First-principles data

## AuI (Cmcm)
RS-DDH results
computed VBM–CBM gap: 2.49 eV

## Bi4SnSe4 (C2/m)
MS-B86bl results
computed VBM–CBM gap: 0.00 eV

## Pt7Co (Fm-3m), on the lattice of Ru7Co
PBEsol+DMFT results
computed VBM–CBM gap: 0.00 eV

## BiCu2LaS4 (P2/m)
DFT-PBEsol results
computed minimum direct energy gap: 0.361 eV

## ZnAuAgSiS4 (I-4)
HLE16 results
average ε∞: 5.092
polarization-averaged long-wavelength refractive index: 2.257

## CoFe14Mn (Cmmm), -1% axial strain in the [100] direction
MEAM (force field) results
volume per atom: 11.7 Å^3/atom

## Ag5Pt3 (Cmmm)
EAM (force field) results
remark: without LO-TO splitting
highest optical phonon frequency at Γ: 199 cm-1

## As2SO2 (C2), ε_biax = +4.5% in the (001) plane
r2SCAN+D3(BJ) results
volume per atom: 20.5 Å^3/atom

## GaCrSe3 (P21/m), collinear AFM, moments changing sign from one (010) plane to the next
DFT-HSE06 results
computed minimum direct energy gap: 1.705 eV
maximum site-projected spin moment: 3.158 Bohr magnetons

## VMoBr6 (R-3)
DFT-PBEsol results
magnetic moment: 0.62 μB per atom

## Zr2GeC MAX phase, ε_biax = +0.75% in the (0001) plane
DFT-r2SCAN results
density of electronic states g(E) within roughly 0.2 eV on either side of the Fermi level: 0.370 states/eV per atom
E_strain: 1.545 meV atom⁻¹
⟨σ∥⟩ (tension positive): 1.998 GPa

## InBN2 (P3m1)
DFT-HSE06 results
computed minimum direct energy gap: 1.899 eV
directional harmonic mean hole mass ⟨1/mh*⟩⁻¹: 0.517 m0